C$_{10}$H$_{8}$N$_{2}$O$_{4}$Zn in P$\bar{1}$, #2 by r²SCAN+rVV10 => average Bader volume of N 10.0 Å^3, average Bader volume of H 6.0 Å^3, average Bader volume of Zn 9.2 Å^3, average Bader volume of C 10.1 Å^3, average Bader volume of O 14.3 Å^3
CsScP2SeS6 in C2 by r²SCAN+rVV10 => average Bader volume of Cs 37.8 Å^3, average Bader volume of Sc 10.3 Å^3, average Bader volume of P 10.8 Å^3, average Bader volume of Se 29.0 Å^3, average Bader volume of S 31.7 Å^3
W2MoTe4Se2 in P3m1 by r²SCAN+rVV10 => average Bader volume of W 16.4 Å^3, average Bader volume of Mo 14.7 Å^3, average Bader volume of Te 29.9 Å^3, average Bader volume of Se 27.4 Å^3
CaZn$_{5}$Ga$_{2}$ in Immm, #71 by r2SCAN meta-GGA => average Bader volume of Ca 14.6 Å^3, average Bader volume of Zn 17.0 Å^3, average Bader volume of Ga 19.8 Å^3
CsAgS$_{4}$ in P2$_{1}$2$_{1}$2$_{1}$, #19 by r²SCAN+rVV10 => average Bader volume of Cs 36.1 Å^3, average Bader volume of Ag 21.1 Å^3, average Bader volume of S 26.1 Å^3
Ba$_{2}$Pd$_{3}$Ag in R$\bar{3}$m, #166 by r2SCAN meta-GGA => average Bader volume of Ba 24.0 Å^3, average Bader volume of Pd 21.9 Å^3, average Bader volume of Ag 20.6 Å^3
Ca$_{2}$RuN$_{3}$ in Cmce, #64 by r2SCAN meta-GGA => average Bader volume of Ca 12.7 Å^3, average Bader volume of Ru 13.4 Å^3, average Bader volume of N 16.1 Å^3
Ba2BiSnTe5 in Cmc21 by r²SCAN+rVV10 => average Bader volume of Ba 29.1 Å^3, average Bader volume of Bi 28.0 Å^3, average Bader volume of Sn 26.2 Å^3, average Bader volume of Te 44.6 Å^3
TiCuAu in I4mm, #107 by r2SCAN meta-GGA => average Bader volume of Ti 10.2 Å^3, average Bader volume of Cu 13.8 Å^3, average Bader volume of Au 21.1 Å^3
C$_{11}$H$_{10}$CdN$_{2}$O$_{5}$ in P$\bar{1}$, #2 by r²SCAN+rVV10 => average Bader volume of N 13.9 Å^3, average Bader volume of H 4.8 Å^3, average Bader volume of Cd 15.2 Å^3, average Bader volume of C 9.2 Å^3, average Bader volume of O 16.3 Å^3
La$_{3}$IrAs in Cmcm, #63 by r²SCAN+rVV10 => average Bader volume of La 25.8 Å^3, average Bader volume of Ir 33.6 Å^3, average Bader volume of As 34.9 Å^3
KAg$_{3}$Cd(CN)$_{6}$ in P312, #149 by r2SCAN meta-GGA => average Bader volume of K 20.8 Å^3, average Bader volume of Ag 24.6 Å^3, average Bader volume of Cd 14.8 Å^3, average Bader volume of C 13.6 Å^3, average Bader volume of N 21.2 Å^3